gaseous FeF(CO)3, name: tricarbonylfluoroiron
functional: G0W0@ωB97X-D3(BJ)//ωB97X-D3(BJ)
remark: not checked against measurements; a ground state's spin is unsure
electron binding energy of occupied level 7, numbered downward from the highest with degenerate levels taken together: 13.0 eV
electron binding energy of occupied level 8, numbered downward from the highest with degenerate levels taken together: 13.7 eV
electron binding energy of occupied level 9, numbered downward from the highest with degenerate levels taken together: 15.4 eV
electron binding energy of occupied level 10, numbered downward from the highest with degenerate levels taken together: 15.7 eV
electron binding energy of occupied level 11, numbered downward from the highest with degenerate levels taken together: 16.8 eV
electron binding energy of occupied level 12, numbered downward from the highest with degenerate levels taken together: 16.9 eV

gaseous TeOF, name: fluorooxotellurium
functional: G0W0@ωB97X-D3(BJ)//ωB97X-D3(BJ)
remark: not checked against measurements
electron binding energy of occupied level 7, numbered downward from the highest with degenerate levels taken together: 15.4 eV
electron binding energy of occupied level 8, numbered downward from the highest with degenerate levels taken together: 15.7 eV
electron binding energy of occupied level 9, numbered downward from the highest with degenerate levels taken together: 15.8 eV
electron binding energy of occupied level 10, numbered downward from the highest with degenerate levels taken together: 19.9 eV
electron binding energy of occupied level 11, numbered downward from the highest with degenerate levels taken together: 20.8 eV
electron binding energy of occupied level 12, numbered downward from the highest with degenerate levels taken together: 28.9 eV

gaseous HfCl4(NMe3), name: tetrachloro(trimethylamine)hafnium
functional: G0W0@ωB97X-D3(BJ)//ωB97X-D3(BJ)
remark: not checked against measurements
electron binding energy of occupied level 7, numbered downward from the highest with degenerate levels taken together: 12.8 eV
electron binding energy of occupied level 8, numbered downward from the highest with degenerate levels taken together: 13.7 eV
electron binding energy of occupied level 9, numbered downward from the highest with degenerate levels taken together: 14.0 eV
electron binding energy of occupied level 10, numbered downward from the highest with degenerate levels taken together: 14.4 eV
electron binding energy of occupied level 11, numbered downward from the highest with degenerate levels taken together: 15.2 eV
electron binding energy of occupied level 12, numbered downward from the highest with degenerate levels taken together: 17.1 eV

gaseous SiH2(C2H4), name: (ethylene)dihydridosilicon
functional: G0W0@ωB97X-D3(BJ)//ωB97X-D3(BJ)
electron binding energy of occupied level 7, numbered downward from the highest with degenerate levels taken together: 17.3 eV
electron binding energy of occupied level 8, numbered downward from the highest with degenerate levels taken together: 19.7 eV

gaseous Rh(allyl)(CO)2, name: (allyl)dicarbonylrhodium
functional: G0W0@ωB97X-D3(BJ)//ωB97X-D3(BJ)
remark: not checked against measurements
electron binding energy of occupied level 7, numbered downward from the highest with degenerate levels taken together: 15.1 eV
electron binding energy of occupied level 8, numbered downward from the highest with degenerate levels taken together: 15.6 eV
electron binding energy of occupied level 9, numbered downward from the highest with degenerate levels taken together: 15.7 eV
electron binding energy of occupied level 10, numbered downward from the highest with degenerate levels taken together: 15.8 eV
electron binding energy of occupied level 11, numbered downward from the highest with degenerate levels taken together: 16.8 eV
electron binding energy of occupied level 12, numbered downward from the highest with degenerate levels taken together: 18.8 eV

gaseous B(NH2)2, name: diamidoboron
functional: G0W0@ωB97X-D3(BJ)//ωB97X-D3(BJ)
remark: not checked against measurements
electron binding energy of occupied level 7, numbered downward from the highest with degenerate levels taken together: 17.9 eV
electron binding energy of occupied level 8, numbered downward from the highest with degenerate levels taken together: 26.8 eV
electron binding energy of occupied level 9, numbered downward from the highest with degenerate levels taken together: 27.6 eV

gaseous TaCl2Br2, name: dibromodichlorotantalum
functional: G0W0@ωB97X-D3(BJ)//ωB97X-D3(BJ)
remark: not checked against measurements
electron binding energy of occupied level 7, numbered downward from the highest with degenerate levels taken together: 12.6 eV
electron binding energy of occupied level 8, numbered downward from the highest with degenerate levels taken together: 12.9 eV
electron binding energy of occupied level 9, numbered downward from the highest with degenerate levels taken together: 13.0 eV
electron binding energy of occupied level 10, numbered downward from the highest with degenerate levels taken together: 13.3 eV
electron binding energy of occupied level 11, numbered downward from the highest with degenerate levels taken together: 13.8 eV
electron binding energy of occupied level 12, numbered downward from the highest with degenerate levels taken together: 14.3 eV

gaseous Ta(NEt)F3, name: (ethylimido)trifluorotantalum
functional: G0W0@ωB97X-D3(BJ)//ωB97X-D3(BJ)
remark: not checked against measurements
electron binding energy of occupied level 7, numbered downward from the highest with degenerate levels taken together: 15.9 eV
electron binding energy of occupied level 8, numbered downward from the highest with degenerate levels taken together: 16.0 eV
electron binding energy of occupied level 9, numbered downward from the highest with degenerate levels taken together: 16.2 eV
electron binding energy of occupied level 10, numbered downward from the highest with degenerate levels taken together: 16.4 eV
electron binding energy of occupied level 11, numbered downward from the highest with degenerate levels taken together: 16.5 eV
electron binding energy of occupied level 12, numbered downward from the highest with degenerate levels taken together: 19.9 eV

gaseous Ni(OH)(acac), name: (acetylacetonato)(hydroxo)nickel
functional: G0W0@ωB97X-D3(BJ)//ωB97X-D3(BJ)
remark: not checked against measurements
electron binding energy of occupied level 7, numbered downward from the highest with degenerate levels taken together: 10.6 eV
electron binding energy of occupied level 8, numbered downward from the highest with degenerate levels taken together: 10.9 eV
electron binding energy of occupied level 9, numbered downward from the highest with degenerate levels taken together: 11.2 eV
electron binding energy of occupied level 10, numbered downward from the highest with degenerate levels taken together: 11.3 eV
electron binding energy of occupied level 11, numbered downward from the highest with degenerate levels taken together: 11.8 eV
electron binding energy of occupied level 12, numbered downward from the highest with degenerate levels taken together: 12.0 eV

gaseous Hf(OiPr)4, name: tetraisopropoxohafnium
functional: G0W0@ωB97X-D3(BJ)//ωB97X-D3(BJ)
remark: not checked against measurements
electron binding energy of occupied level 7, numbered downward from the highest with degenerate levels taken together: 13.5 eV
electron binding energy of occupied level 8, numbered downward from the highest with degenerate levels taken together: 13.7 eV
electron binding energy of occupied level 9, numbered downward from the highest with degenerate levels taken together: 14.6 eV
electron binding energy of occupied level 10, numbered downward from the highest with degenerate levels taken together: 15.3 eV
electron binding energy of occupied level 11, numbered downward from the highest with degenerate levels taken together: 16.1 eV
electron binding energy of occupied level 12, numbered downward from the highest with degenerate levels taken together: 19.0 eV

gaseous GaCl(NH2), name: amidochlorogallium
functional: G0W0@ωB97X-D3(BJ)//ωB97X-D3(BJ)
remark: not checked against measurements
electron binding energy of occupied level 7, numbered downward from the highest with degenerate levels taken together: 15.2 eV
electron binding energy of occupied level 8, numbered downward from the highest with degenerate levels taken together: 15.8 eV
electron binding energy of occupied level 9, numbered downward from the highest with degenerate levels taken together: 16.8 eV
electron binding energy of occupied level 10, numbered downward from the highest with degenerate levels taken together: 24.5 eV
electron binding energy of occupied level 11, numbered downward from the highest with degenerate levels taken together: 26.0 eV
electron binding energy of occupied level 12, numbered downward from the highest with degenerate levels taken together: 26.8 eV

gaseous Sc(OAc)3, name: tris(acetato)scandium
functional: G0W0@ωB97X-D3(BJ)//ωB97X-D3(BJ)
remark: not checked against measurements
electron binding energy of occupied level 7, numbered downward from the highest with degenerate levels taken together: 16.1 eV
electron binding energy of occupied level 8, numbered downward from the highest with degenerate levels taken together: 16.2 eV
electron binding energy of occupied level 9, numbered downward from the highest with degenerate levels taken together: 16.4 eV
electron binding energy of occupied level 10, numbered downward from the highest with degenerate levels taken together: 16.6 eV
electron binding energy of occupied level 11, numbered downward from the highest with degenerate levels taken together: 18.5 eV
electron binding energy of occupied level 12, numbered downward from the highest with degenerate levels taken together: 24.4 eV

gaseous SiH2(NH2)2, name: diaminosilane
functional: G0W0@ωB97X-D3(BJ)//ωB97X-D3(BJ)
electron binding energy of occupied level 7, numbered downward from the highest with degenerate levels taken together: 18.1 eV

gaseous Ru(cod)(CO), name: carbonyl(1,5-cyclooctadiene)ruthenium
functional: G0W0@ωB97X-D3(BJ)//ωB97X-D3(BJ)
remark: not checked against measurements
electron binding energy of occupied level 7, numbered downward from the highest with degenerate levels taken together: 11.2 eV
electron binding energy of occupied level 8, numbered downward from the highest with degenerate levels taken together: 11.5 eV
electron binding energy of occupied level 9, numbered downward from the highest with degenerate levels taken together: 12.3 eV
electron binding energy of occupied level 10, numbered downward from the highest with degenerate levels taken together: 12.7 eV
electron binding energy of occupied level 11, numbered downward from the highest with degenerate levels taken together: 13.7 eV
electron binding energy of occupied level 12, numbered downward from the highest with degenerate levels taken together: 14.3 eV

gaseous CoF2(NH2), name: amidodifluorocobalt
functional: G0W0@ωB97X-D3(BJ)//ωB97X-D3(BJ)
remark: not checked against measurements
electron binding energy of occupied level 7, numbered downward from the highest with degenerate levels taken together: 13.7 eV
electron binding energy of occupied level 8, numbered downward from the highest with degenerate levels taken together: 13.8 eV
electron binding energy of occupied level 9, numbered downward from the highest with degenerate levels taken together: 14.1 eV
electron binding energy of occupied level 10, numbered downward from the highest with degenerate levels taken together: 14.2 eV
electron binding energy of occupied level 11, numbered downward from the highest with degenerate levels taken together: 14.6 eV
electron binding energy of occupied level 12, numbered downward from the highest with degenerate levels taken together: 14.9 eV

gaseous SiHF2Br, name: bromodifluorosilane
functional: G0W0@ωB97X-D3(BJ)//ωB97X-D3(BJ)
electron binding energy of occupied level 7, numbered downward from the highest with degenerate levels taken together: 17.4 eV
electron binding energy of occupied level 8, numbered downward from the highest with degenerate levels taken together: 18.2 eV

gaseous SiMe3(NEt2), name: (diethylamino)trimethylsilane
functional: G0W0@ωB97X-D3(BJ)//ωB97X-D3(BJ)
electron binding energy of occupied level 7, numbered downward from the highest with degenerate levels taken together: 13.9 eV
electron binding energy of occupied level 8, numbered downward from the highest with degenerate levels taken together: 14.3 eV
electron binding energy of occupied level 9, numbered downward from the highest with degenerate levels taken together: 14.3 eV
electron binding energy of occupied level 10, numbered downward from the highest with degenerate levels taken together: 14.8 eV
electron binding energy of occupied level 11, numbered downward from the highest with degenerate levels taken together: 15.3 eV
electron binding energy of occupied level 12, numbered downward from the highest with degenerate levels taken together: 15.9 eV

gaseous 4-FC6H4NH2, name: 4-fluoroaniline
functional: G0W0@ωB97X-D3(BJ)//ωB97X-D3(BJ)
electron binding energy of occupied level 7, numbered downward from the highest with degenerate levels taken together: 13.9 eV
electron binding energy of occupied level 8, numbered downward from the highest with degenerate levels taken together: 14.8 eV
electron binding energy of occupied level 9, numbered downward from the highest with degenerate levels taken together: 15.3 eV
electron binding energy of occupied level 10, numbered downward from the highest with degenerate levels taken together: 15.9 eV
electron binding energy of occupied level 11, numbered downward from the highest with degenerate levels taken together: 16.0 eV
electron binding energy of occupied level 12, numbered downward from the highest with degenerate levels taken together: 17.3 eV

gaseous (SiCl3)2O, name: hexachlorodisiloxane
functional: G0W0@ωB97X-D3(BJ)//ωB97X-D3(BJ)
electron binding energy of occupied level 7, numbered downward from the highest with degenerate levels taken together: 14.0 eV
electron binding energy of occupied level 8, numbered downward from the highest with degenerate levels taken together: 15.1 eV
electron binding energy of occupied level 9, numbered downward from the highest with degenerate levels taken together: 16.1 eV
electron binding energy of occupied level 10, numbered downward from the highest with degenerate levels taken together: 16.1 eV
electron binding energy of occupied level 11, numbered downward from the highest with degenerate levels taken together: 16.5 eV
electron binding energy of occupied level 12, numbered downward from the highest with degenerate levels taken together: 17.6 eV

gaseous AcOtBu, name: tert-butyl acetate
functional: G0W0@ωB97X-D3(BJ)//ωB97X-D3(BJ)
electron binding energy of occupied level 7, numbered downward from the highest with degenerate levels taken together: 13.8 eV
electron binding energy of occupied level 8, numbered downward from the highest with degenerate levels taken together: 14.3 eV
electron binding energy of occupied level 9, numbered downward from the highest with degenerate levels taken together: 14.4 eV
electron binding energy of occupied level 10, numbered downward from the highest with degenerate levels taken together: 14.9 eV
electron binding energy of occupied level 11, numbered downward from the highest with degenerate levels taken together: 15.1 eV
electron binding energy of occupied level 12, numbered downward from the highest with degenerate levels taken together: 15.4 eV

gaseous GaMe(SMe), name: (methanethiolato)(methyl)gallium
functional: G0W0@ωB97X-D3(BJ)//ωB97X-D3(BJ)
remark: not checked against measurements
electron binding energy of occupied level 7, numbered downward from the highest with degenerate levels taken together: 13.3 eV
electron binding energy of occupied level 8, numbered downward from the highest with degenerate levels taken together: 13.8 eV
electron binding energy of occupied level 9, numbered downward from the highest with degenerate levels taken together: 14.2 eV
electron binding energy of occupied level 10, numbered downward from the highest with degenerate levels taken together: 14.9 eV
electron binding energy of occupied level 11, numbered downward from the highest with degenerate levels taken together: 19.9 eV
electron binding energy of occupied level 12, numbered downward from the highest with degenerate levels taken together: 22.2 eV

gaseous NbFCl2, name: dichlorofluoroniobium
functional: G0W0@ωB97X-D3(BJ)//ωB97X-D3(BJ)
remark: not checked against measurements
electron binding energy of occupied level 7, numbered downward from the highest with degenerate levels taken together: 13.5 eV
electron binding energy of occupied level 8, numbered downward from the highest with degenerate levels taken together: 16.1 eV
electron binding energy of occupied level 9, numbered downward from the highest with degenerate levels taken together: 16.7 eV
electron binding energy of occupied level 10, numbered downward from the highest with degenerate levels taken together: 24.7 eV
electron binding energy of occupied level 11, numbered downward from the highest with degenerate levels taken together: 36.2 eV

gaseous ZrHF3, name: trifluorohydridozirconium
functional: G0W0@ωB97X-D3(BJ)//ωB97X-D3(BJ)
remark: not checked against measurements
electron binding energy of occupied level 7, numbered downward from the highest with degenerate levels taken together: 39.5 eV

gaseous Sb(NH2)2, name: diamidoantimony
functional: G0W0@ωB97X-D3(BJ)//ωB97X-D3(BJ)
remark: not checked against measurements
electron binding energy of occupied level 7, numbered downward from the highest with degenerate levels taken together: 11.7 eV
electron binding energy of occupied level 8, numbered downward from the highest with degenerate levels taken together: 13.0 eV
electron binding energy of occupied level 9, numbered downward from the highest with degenerate levels taken together: 16.2 eV
electron binding energy of occupied level 10, numbered downward from the highest with degenerate levels taken together: 16.5 eV
electron binding energy of occupied level 11, numbered downward from the highest with degenerate levels taken together: 17.2 eV
electron binding energy of occupied level 12, numbered downward from the highest with degenerate levels taken together: 17.8 eV